Compound; System; Theory; Remark; Result
a free-standing (111) film of 2 cation layers cut from polar orthorhombic (Pca21) ZrO2; polar axis c, in-plane lattice relaxed, with areas as cut, bare, faces named by its polarization as cut; r²SCAN+rVV10; "not checked against measurements; the film left that phase as it relaxed, and what it became depends on the search"; interlayer separation Δz between cation planes 1 and 2 (plane 1 at the positive polar surface) 3.192 angstrom
unsupported 8-cation-layer HfO2 (100) slab cleaved from the tetragonal P42/nmc phase; hkl in the 3.6 × 3.6 × 5.2 Å cell setting, 1 HF/37 Å² adsorbed on each face; r²SCAN+rVV10; "not checked against measurements; it may have no barrier to the lower form; only metastable"; "cation interlayer distance d_1,2, counted from the surface and averaged over the two sides of the slab 1.449 angstrom; cation interlayer distance d_2,3, counted from the surface and averaged over the two sides of the slab 2.026 angstrom; cation interlayer distance d_3,4, counted from the surface and averaged over the two sides of the slab 1.640 angstrom; cation interlayer distance d_4,5, counted from the surface and averaged over the two sides of the slab 1.921 angstrom"
a free-standing (110) film of 2 cation layers cut from non-polar orthorhombic (Pbcn) Hf0.5Zr0.5O2; indexed on a 5.0 × 5.7 × 5.2 Å cell, Hf and Zr in alternate planes, bare; r²SCAN+rVV10; "not checked against measurements; the film left that phase as it relaxed, and what it became depends on the search"; cation interlayer distance d_1,2, counted from the surface and averaged over the two sides of the slab 3.579 angstrom
(10-10)-cut slab of B4 (wurtzite, P63mc) ZnO with 6 cationic layers and vacuum on both sides; clean film held at +2% biaxial lattice strain; r²SCAN+rVV10; not checked against measurements; "cation interlayer distance d_1,2, counted from the surface and averaged over the two sides of the slab 2.631 angstrom; cation interlayer distance d_2,3, counted from the surface and averaged over the two sides of the slab 2.715 angstrom; cation interlayer distance d_3,4, counted from the surface and averaged over the two sides of the slab 2.724 angstrom"
isolated slab of 10 cation layers cleaved from bulk rutile TiO2 (P42/mnm) along the (001) plane; 2 by 2 cell, each surface having taken up 12 H2O for every 84 Å²; r²SCAN+rVV10; "not checked against measurements; some molecules are loosely bound and turn easily; sensitive to the arrangement of H"; "interlayer spacing between cation layers 1 and 2 (numbered from the surface with the higher vacuum level) 1.537 angstrom; interlayer spacing between cation layers 2 and 3 (numbered from the surface with the higher vacuum level) 1.429 angstrom; interlayer spacing between cation layers 3 and 4 (numbered from the surface with the higher vacuum level) 1.519 angstrom; interlayer spacing between cation layers 4 and 5 (numbered from the surface with the higher vacuum level) 1.436 angstrom; interlayer spacing between cation layers 5 and 6 (numbered from the surface with the higher vacuum level) 1.515 angstrom; interlayer spacing between cation layers 6 and 7 (numbered from the surface with the higher vacuum level) 1.435 angstrom"